DFT results

YCuP in P-6m2, (11-20) surface, 9.7 Å film by hybrid DFT (HSE06) => E_vac − E_F 3.56 eV
CrWNb₂C₂ in P4mm, No. 99, (110) face, 11.1 Å film by HLE17 => E_vac − E_F 5.03 eV
ordered Hf₀.₅Zr₀.₅Si in P4/mmm, No. 123, (110) face, 8.0 Å film by DFT (PBEsol) => E_vac − E_F 4.62 eV
Co₇Fe in P6̄m2, No. 187, (112̄0) face, 3.7 Å film by HISS (remark: doubtful) => E_vac − E_F 4.04 eV
FeNb₂ in I4/mcm, No. 140, (100) face, 9.0 Å film by DFT (PBEsol) => E_vac − E_F 3.44 eV
Ir₂EuSi₂ in I4/mmm, No. 139, (100) face, 6.1 Å film by DFT (PBEsol) => E_vac − E_F 4.23 eV
PdRhHf₄ in Cmmm, No. 65, (100) face, 9.2 Å film by DFT (LDA) => E_vac − E_F 3.79 eV
Ag₂Pd₅Zr in I4/mmm, No. 139, (100) face, 4.0 Å film by HSE12 => E_vac − E_F 4.52 eV
ordered CoGa₀.₂Al₀.₈ in P4/mmm, No. 123, (110) face, 8.0 Å film by DFT (r2SCAN) => E_vac − E_F 4.93 eV
Sc₂Ba₂Sb₂P in I4/mmm, No. 139, (100) face, 4.9 Å film by DFT (PBEsol) => E_vac − E_F 2.38 eV
CrNa₃O₄ in I4̄2m, No. 121, (100) face, 10.0 Å film by DFT (r2SCAN) => E_vac − E_F 3.26 eV
GaVHf in P4/nmm, No. 129, (100) face, 5.5 Å film by HISS => E_vac − E_F 3.87 eV
V₃S₂, Ti_V center (13-fold site) in a sheet, 6.67% Ti by DFT (LDA) (remark: doubtful) => E_vac − E_F 4.59 eV
SnZn₂Sc₂ in P4/mbm, No. 127, (100) face, 6.8 Å film by hybrid DFT (HSE06) => E_vac − E_F 3.46 eV
SnCd₂S₂Se in P3m1, No. 156, (112̄0) face, 5.9 Å film by SOGGA (remark: doubtful) => E_vac − E_F 4.45 eV
FeMoTa₂ in Fm3̄m, No. 225, (110) face, 4.4 Å film by DFT (LDA) => E_vac − E_F 4.63 eV
GaInTe in P3m1, No. 156, (112̄0) face, 6.2 Å film by DFT (LDA) => E_vac − E_F 3.96 eV
RuNb₂ in P3̄m1, No. 164, (101̄0) face, 15.6 Å film by r²SCAN+SOC => E_vac − E_F 3.87 eV
Ga₃NiMg₂ in Cmcm, No. 63, (010) face, 12.7 Å film by HSE12 => E_vac − E_F 3.95 eV
V₃C in Cmcm, No. 63, (110) face, 8.4 Å film by DFT (PBEsol) => E_vac − E_F 3.84 eV
GaCoRhHf in F4̄3m, No. 216, (110) face, 8.6 Å film by MS0 (remark: doubtful) => E_vac − E_F 4.14 eV
Ga₂NiRuLa in P4/nmm, No. 129, (100) face, 6.5 Å film by DFT (PBEsol) => E_vac − E_F 3.96 eV
In₃Hf₂Mg in Cmmm, No. 65, (100) face, 6.2 Å film by DFT (PBEsol) => E_vac − E_F 4.11 eV
manganese diantimonide (MnSb₂) in Pa3̄, No. 205, (111) face, 7.5 Å film by DFT (r2SCAN) => E_vac − E_F 4.68 eV
Ni₅AsTe₂ in I4/mmm, No. 139, two-dimensional crystal, 2 layers by r²SCAN+D3(BJ) => E_vac − E_F 4.24 eV
Mo₈Nb in I4/mmm, No. 139, (110) face, 6.7 Å film by hybrid DFT (HSE06) => E_vac − E_F 4.77 eV
Pd₃K₂Se₄ in Fmmm, No. 69, (110) face, 10.9 Å film by hybrid DFT (HSE06) => E_vac − E_F 4.51 eV
Zn₃NiY in P2₁/m, No. 11, (010) face, 6.0 Å film by DFT (r2SCAN) => E_vac − E_F 3.66 eV
NbCoAl in Pnma, (100) surface, 12.1 Å film by TASK => E_vac − E_F 3.85 eV
Zn₄NiZr₅ in P4/mmm, No. 123, (110) face, 9.2 Å film by r²SCAN+rVV10 => E_vac − E_F 4.11 eV
In3AlSb4 in C2/m, (100) surface, 21.0 Å film by DFT (PBEsol) => E_vac − E_F 4.46 eV
MgCa₂Ba in P4/mmm, No. 123, (110) face, 5.5 Å film by r²SCAN+SOC => E_vac − E_F 2.52 eV